First-principles data

We ran HISS on the tetragonal Mg2PdSn2 (001) surface in I41/amd, #141 (d_slab = 19.6 Å) and found that its electronic density of states near the Fermi level (within about 0.2 eV) is 0.269 states/eV per atom.

When the hexagonal WRh5 (10-10) surface in P-62m, #189 (d_slab = 12.2 Å) is calculated with r²SCAN+D3(BJ)-ATM+SOC, the electronic density of states near the Fermi level (within about 0.2 eV) is 1.225 states/eV per atom.

When the (11-20) surface of BaCaNi4Ge2 in P-6m2 (10.2 Å film) is calculated with HSE06 (remark: doubtful), the electronic density of states near the Fermi level (within about 0.2 eV) is 0.472 states/eV per atom.

We ran r2SCAN on rhombohedral hafnium indium carbide (Hf2InC) in R3m, #160 and found that its electronic density of states near the Fermi level (within about 0.2 eV) is 0.228 states/eV per atom and its average band velocity magnitude at EF is 6.624 10⁵ m/s.

When the cubic SrLaAgIn (110) surface in F-43m, #216 (d_slab = 11.0 Å) is calculated with r²SCAN+SOC, the electronic density of states near the Fermi level (within about 0.2 eV) is 0.639 states/eV per atom.

When the Ni3Sn-type Ti3In (10-10) surface (d_slab = 5.1 Å) is calculated with HSE06, the electronic density of states near the Fermi level (within about 0.2 eV) is 0.656 states/eV per atom.

We ran HSE06 on the tetragonal ordered Mg0.5Zn0.5Sc (110) surface in P4/mmm, #123 (d_slab = 7.0 Å) and found that its electronic density of states near the Fermi level (within about 0.2 eV) is 0.724 states/eV per atom.

We ran rVV10 on the trigonal CoNi2 (0001) surface in P-3m1, #164 (d_slab = 6.0 Å) and found that its electronic density of states near the Fermi level (within about 0.2 eV) is 1.359 states/eV per atom, its spin polarization near the Fermi level is -78.00 % and its largest single-site spin moment (m_max) is 1.748 μ_B.

When O3-LiMoO2 is calculated with vdW-DF, the electronic density of states near the Fermi level (within about 0.2 eV) is 0.249 states/eV per atom and the average band velocity magnitude at EF is 6.426 10⁵ m/s.

When a (110)-cut slab of Ti3WIr2 (~9 Å thick ({110} of the parent cubic lattice), outermost Ir replaced by Co) is calculated with HSE03, the electronic density of states near the Fermi level (within about 0.2 eV) is 0.770 states/eV per atom.

We ran r²SCAN+D3(BJ) on the (010) surface of Ti2WCu4Al in P21/m (8.4 Å film) and found that its electronic density of states near the Fermi level (within about 0.2 eV) is 0.620 states/eV per atom.

We ran HSE06 on the (110) surface of Fe4ZnGa in C2/m (3.5 Å film) and found that its electronic density of states near the Fermi level (within about 0.2 eV) is 0.262 states/eV per atom and its spin polarization near the Fermi level is 48.41 %.